Calculated properties

Within PET-OMat-S (machine-learned potential), Zr<sub>2</sub>Si<sub>3</sub>C<sub>5</sub> [#44] is found to have a mean atomic volume of 11.7 A^3/atom.